Simulation summary

At the HISS level, an O vacancy with added H near the interface of monoclinic HfO2(001) on amorphous SiO2 (0.8 Å into the monoclinic HfO2 from interface 2) (remark: one site in one model; the same calculation in HSE06 missed its lab check) shows an ε(+1/0) − E_VBM (monoclinic HfO2) of 5.57 eV.